compound	symmetry	case	method	remark	result
InGaZnO4	P2/m	Hf on In's site next to a vacancy of Ga, Ga and Zn ordered in rows, charge -1, spin 1/2, on the In site with 6 O at a mean 2.19 Å, about C1 symmetry, nucleus: O with 2 Zn at 1.96 Å and 1 Ga at 2.17 Å, with the most spin	r2SCAN on HSE06 geometries	in a test radical the isotropic part was over 25% off the all-electron value	Fermi contact hyperfine coupling a$_{iso}$ of ¹⁷O -96.0 MHz; ¹⁷O dipolar hyperfine coupling T (A∥ = a$_{iso}$ + 2T) -115 MHz
t-HfO$_{2}$ (001) slab in vacuum (P42/nmc, 4 cation layers)	-	indexed on a 3.6 × 3.6 × 5.2 Å cell, with 2 H2O taken up on each face per 25 Å² cell	HSE06 on r2SCAN+rVV10 geometries	not checked against measurements; the film left that phase as it relaxed, and what it became depends on the search	surface excess energy per unit area relative to the parent crystal and gaseous H$_{2}$O at 0 K, averaged over both sides -0.185 J m⁻²; E$_{rel}$ w.r.t. monoclinic P21/c bulk and H$_{2}$O(g) at 0 K 81.5 meV per cation
Cu	Fm-3m	free-standing 0.76 nm thick (110) film, 6 atomic layers, 300 K, current along [1-10], by projection on atomic spheres	DFT (r2SCAN)	-	layer-resolved ballistic conductance fraction (layer 1 from the top) 16.2 %; layer-resolved ballistic conductance fraction (layer 2 from the top) 17.2 %; layer-resolved ballistic conductance fraction (layer 3 from the top) 16.6 %
SiBCN glass (H atomic fraction 8%, model stoichiometry Si$_{28}$B$_{24}$N$_{54}$C$_{8}$H$_{10}$)	-	reaction Si-N + H2 → Si-H + H-N of one molecule with one Si-N bond, at one 1.77 Å bond picked as typical, with the attacked Si bonded to 4 N, and the leaving N to 1 B and 2 Si at angles of 110° and 130° to the bond	rev-vdW-DF2 on r2SCAN+rVV10 geometries	barely checked against measurements; the glass is a bond-switching model; this glass's gap and easiest reactions may be those of defects; probably about 0.2 eV too low, to judge by coupled cluster on molecules; the highest of 2 saddles; the attacked bond doesn't fully break	saddle-point energy (isolated molecule + pristine glass taken as zero) 2.79 eV; reaction barrier measured from the molecule's most stable state beside the bond 2.98 eV
H loss from cyclo[CH(O)CH$_{2}$CHCHCHCH]* to the surface, giving cyclo[CH(O)CHCHCHCHCH]* + H*, on Rh(111)	-	-	rev-vdW-DF2	the saddle is mainly another motion than the bond's breaking	C–H distance in the transition state, breaking bond 1.15 Å; magnitude of the imaginary vibrational wavenumber at the saddle point, slab kept rigid 240 cm^-1; net adsorbate charge at the transition state from Bader analysis -0.48 e; ZPVE correction to the forward barrier height -0.09 eV
gas-phase reaction HfCp(NMe2)3 + H2O → Hf(NMe2)3(OH) + CpH	-	-	CCSD(T)//PBE0-D3(BJ)	not checked against measurements; the barrier from the reactants' complex may be much higher	one-step enthalpic barrier at 298 K, measured from the isolated reactants 73.1 kJ mol⁻¹
[MnF(H$_{2}$O)$_{5}$]2+ cation in aqueous media	-	octahedral, quintet	ωB97M-V/SMD//B3LYP-D4 with no outer waters	-	WBO(Mn–F) 0.66; minimum Mn–water Wiberg bond order 0.21; largest Mn–water Wiberg bond order 0.33
amorphous mixed oxide of indium, gallium and zinc in the atomic proportions 2:3:1	-	H atom (of a hydroxyl; nearest O at 0.974 and 2.52 Å; its O has Ga at 2.00 Å (which has 4 O), In at 2.28 Å (5 O), Zn at 2.37 Å (5 O)) at interstitial H (charge +1; as a hydroxyl; nearest metals Ga at 2.4 Å, Zn at 2.8 Å, In at 2.8 Å, In at 3.4 Å and In at 3.5 Å)	DFT (r2SCAN)	such values missed their lab check, which had only other elements; a learned potential made the glass	quadrupolar coupling C_Q(²H) 0.279 MHz; electric-field-gradient (EFG) asymmetry η 0.08
Si(CH$_{3}$)$_{2}$(OH)* dissociation into Si(CH$_{3}$)(OH)* and CH$_{3}$* on Mo(110)	-	-	harmonic transition-state theory on rev-vdW-DF2	this method missed its lab check on barriers	base-10 logarithm of the forward reaction rate constant in s⁻¹ at 200 °C 7.4; base-10 logarithm of the forward reaction rate constant in s⁻¹ at 300 °C 8.3; base-10 logarithm of the forward reaction rate constant in s⁻¹ at 400 °C 9.0; common logarithm of the rate constant of the back reaction in s⁻¹ per site, at 300 °C and unit coverages 4.6
Si(100) (2×1) reconstructed surface with every dimer atom capped by one H	-	reaction Si-H* + MoCp2H2 → Si-MoH(C5H5)2* + H2 (MoCp2H2 = bis(cyclopentadienyl)dihydridomolybdenum), 1.18 nm² cell, gas at 10 Pa	transition-state theory on HSE06-D3(BJ)//r2SCAN+rVV10	r2SCAN+rVV10 missed its lab check on sticking probabilities; with estimated vibrations	log10 of the surface reaction rate constant relative to the adsorbed state, k in s⁻¹, T = 250 °C -2.3
methylated a-SiO$_{2}$ (SiOCH model) with 2.8 Si-CH$_{3}$ and 1.4 OH per nm²	-	MoCl5 adsorbed on a full inhibitor layer of butylphosphonic acid (bound by BuPO3H2 + OH* → PC4H10O3* + H2O; 0.7 per nm²), 1.45 nm² cell	optB88-vdW//r2SCAN+rVV10	not checked against measurements; one patch of a glass that a learned potential made; the slab may have a lower form	energy of molecular adsorption, with negative values meaning bound -1.44 eV
surface step BHOC(CH$_{3}$)(CHC(CH$_{3}$)(O))* → BOC(CH$_{3}$)(CHC(CH$_{3}$)(O))* + H* on the Co(0001) surface	-	-	harmonic transition-state theory on RPBE//rev-vdW-DF2	-	base-10 logarithm of the forward reaction rate constant in s⁻¹ at 200 °C 10.5; base-10 logarithm of the forward reaction rate constant in s⁻¹ at 300 °C 11.1; base-10 logarithm of the forward reaction rate constant in s⁻¹ at 400 °C 11.5; common logarithm of the rate constant of the back reaction in s⁻¹ per site, at 300 °C and unit coverages 10.9
CH$_{2}$FCCH$_{2}$ + H dissociation channel of the isolated CH$_{2}$FCH=CH$_{2}$ molecule	-	parent molecule: 3-fluoropropene	PBE0-D3(BJ)//ωB97X-D3(BJ)	not checked against measurements	bond dissociation energy at 0 K 4.47 eV
Ru	P63/mmc	In on Ru's site at the basal ⟨a⟩ edge dislocation, Burgers vector 1/3⟨11-20⟩, line along ⟨1-100⟩, glide plane (0001), one defect per 9.3 Å of line	DFT-PBEsol	-	d$_{NN}$(In) at the dislocation core 2.59 Å; Löwdin atomic charge of In at the dislocation core -0.68 e; distance of the lowest-energy site from the dislocation core centre 1.8 Å; Voronoi excess volume of its most favourable core site before segregation 8.9 %
MoSi$_{2}$(110) surface step SiHCl$_{2}$(a) → SiCl$_{2}$(a) + H(a) (tetragonal phase, Mo/Si-terminated)	-	-	rev-vdW-DF2	this method missed its lab check	E$_{a}$ from the adsorbed reactant 0.41 eV
wurtzite AlN alloyed with Zn and Zr at 25% and 25% of the cation sites, respectively	-	stress-free, one quasi-random Al24Zn12Zr12N48 cell	r2SCAN+rVV10	-	N effective coordination number 3.8; average bond length of N 1.966 Å
nitrogen substituting for oxygen together with added hydrogen near the amorphous Al$_{2}$O$_{3}$/amorphous InGaZnO$_{4}$ interface	-	2.5 Å into the amorphous InGaZnO4 from interface 1	hybrid DFT (HSE06)	one site in one model; includes a wider rearrangement of the stack; not checked against measurements	energy released on binding a free H atom, with the defect in charge state +1 both before and after 3.43 eV
3-atom Mn cluster on the bare TiN(100) surface	-	lowest form found, unreacted with the surface	RPBE	the same calculation in r2SCAN+rVV10 missed its lab check	E$_{b}$/n relative to isolated adatoms (positive = attractive) 0.68 eV; detachment energy of one atom to an isolated adatom 1.09 eV; average energy per atom needed to remove all atoms of the cluster from the surface to vacuum as free atoms 1.70 eV
Ir(111)-(2×2)-O (θ = 1/4, fcc sites)	-	N atom (in C6H14NSi; bonded to 2 C and Si) of reacted SiH3(NiPr2) (split into C6H14NSi (on Ir and O), 2 × H (on Ir) and OH (with O from the slab, with no bond to the surface)), coverage 0.98 per nm²	PBEsol ΔSCF on r2SCAN+rVV10 geometries	its lab check passed, but had no case like this; other products may be lower	N 1s XPS peak position on a Fermi-referenced binding-energy scale calibrated with one measured line 397.55 eV
rhombohedral GeTe	R3m, #160	mode I cleavage on (11$\bar{2}$0), polar rhombohedral structure, cut between atomic planes 2.09 Å apart, with Ge and Te outermost on both sides	DFT (r2SCAN)	on a k-mesh that may miss the band edges	calculated bandgap after rigid cleavage with the two halves far apart 0.56 eV
antiparallel bilayer of GaSe in AbbA CbbC stacking	-	sites lettered from the bottom, anions in capitals	DFT (LDA)	not checked against measurements	calculated band gap 1.55 eV
a-Si$_{4}$O$_{5}$N$_{2}$	-	reaction Si-O + NH3 → Si-NH2 + H-O of one molecule with one Si-O bond, at one 1.61 Å bond picked as typical, with the attacked Si bonded to 3 O and 1 N, and the leaving O to 2 Si at an angle of 131° to the bond	PBE0-D3(BJ) on r2SCAN+rVV10 geometries	a learned potential made the glass	calculated E$_{g}$ (Γ point, unreacted cell without the molecule) 6.07 eV; calculated zone-center band gap of the supercell with the intact molecule next to the reaction site 6.03 eV
hexagonal Si$_{3}$N$_{4}$	P6$_{3}$/m, #176	β-Si3N4-type structure, in hydrostatic tension	DFT (r2SCAN)	-	d(Si–N) of the most stretched bond at mean linear strain ε = 0% 1.734 Å; d(Si–N) of the most stretched bond at mean linear strain ε = 0.8% 1.747 Å; d(Si–N) of the most stretched bond at mean linear strain ε = 2% 1.767 Å; d(Si–N) of the most stretched bond at mean linear strain ε = 4% 1.801 Å; d(Si–N) of the most stretched bond at mean linear strain ε = 6% 1.837 Å; d(Si–N) of the most stretched bond at mean linear strain ε = 8% 1.873 Å
orthorhombic HfZrO$_{4}$	Cmmm, #65	Bi-on-Zr substitution ($\mathrm{Bi_{Zr}}$)	DFT (r2SCAN)	-	net atomic charge of Bi from Bader analysis, defect charge state +1 2.68 e; net atomic charge of Bi from Bader analysis, defect charge state -1 2.03 e
free-standing (010) slab of monoclinic (P21/c) ZrO$_{2}$ with 6 cation layers	-	with 2 × (O added as a peroxide) on each face per 27 Å² cell	HSE06 on r2SCAN+rVV10 geometries	this method missed its lab check; the k-mesh can miss a band edge	IP (bulk VBM, average of both sides) 9.00 eV
anion bond dissociation (CrO⁻ → O + Cr⁻, gas phase)	-	-	ωB97M-V//ωB97X-D3(BJ)	not checked against measurements; a ground state's spin is unsure	0 K dissociation energy 4.82 eV
cubic GaAs	F$\bar{4}$3m, #216	As monovacancy at the (111) extrinsic SF, charge +1	HSE06 on r2SCAN geometries (VASP)	not checked against measurements; uncertain by about 0.005 eV from the potential step across the fault	dopant segregation energy at the site closest to the fault plane, taken from the side of the polar fault with the lower dopant energy, negative values meaning segregation is favored -0.035 eV; dopant segregation energy at the most favorable site near the fault, taken from the side of the polar fault with the lower dopant energy, negative values meaning segregation is favored -0.041 eV
a free-standing (100) film of 6 cation layers cut from α-PbO2-type (Pbcn) SnO2	-	indexed on a 4.7 × 5.7 × 5.2 Å cell, bare	PBEsol on r2SCAN+rVV10 geometries	not checked against measurements	E$_{surf}$ (mean of both faces) 1.72 J m⁻²; energy difference ΔE relative to the bulk tetragonal rutile (P42/mnm) phase 578.7 meV per cation; bulk energy difference ΔE (parent crystal minus P42/mnm rutile) 42.4 meV per cation; vacuum-level difference ΔE$_{vac}$ between the two sides (absolute value) 0.00 eV
fcc Cu(111) / fcc Rh(111) interface	-	the lowest in energy of 3 small samples, listed from the bottom up, matched at 13:12 surface cells, strained by up to 1.1%, each crystal's close-packed rows turned from the last one's by 16°, with about 25% of the atoms exchanged at random between the two interfacial planes	DFT (r2SCAN)	this method missed its lab check; the mixing is imposed, and needn't be stable; it has moments that may be an artifact	W$_{adh}$ for Cu (bottom)/Rh (top), incl. unmixing energy 3.15 J m⁻²
P4mm PbTiO$_{3}$(001) slab between two SrO-terminated SrRuO$_{3}$(001) electrodes held at the same potential	-	17 cation planes thick, ending in TiO2, cubic perovskite SrRuO3 strained to fit the film, abrupt single-domain model, with Hf in place of all the outermost cations at its top interface, polarized toward the top interface	PBEsol on r2SCAN+rVV10 geometries	not checked against measurements; sensitive to spin; a band edge is near the Fermi level in r2SCAN+rVV10, so carriers may spill into the film	out-of-plane internal field E$_{int}$ in the film (positive if parallel to the polarization) -4.2 MV/cm
non-crystalline In-Ga oxide of metal composition In:Ga = 1:5	-	O atom (neighbours Ga at 1.86 Å (which has 5 O), Ga at 1.93 Å (4 O), In at 2.07 Å (6 O); 3.8 Å from the defect) at an O vacancy holding two H (charge 0; as two H on metals; the missing O was bonded to 3 Ga; nearest metals Ga at 2.0 Å, Ga at 2.0 Å, Ga at 2.5 Å, Ga at 3.2 Å and Ga at 3.6 Å)	HSE06 ΔSCF on r2SCAN geometries	not checked against measurements; a learned potential made the glass	E$_{B}$(O 1s) − ⟨E$_{B}$(O 1s, defect-free film)⟩ -0.45 eV
4H-SiC	-	Ni-on-Si substitution ($\mathrm{Ni_{Si}}$), 4H polytype, charge 0, spin 1, on the hexagonal site of Si, about Cs symmetry, nucleus: Si with 4 C at 1.87 to 1.89 Å, 3.11 Å from the atom with the most spin, mean of 2 alike	hybrid DFT (HSE06)	the isotropic part lacks core polarization	smallest-magnitude principal value of the ²⁹Si hyperfine tensor -6.95 MHz; median-magnitude eigenvalue of A(²⁹Si) -7.37 MHz; ²⁹Si principal hyperfine coupling constant of largest magnitude -9.47 MHz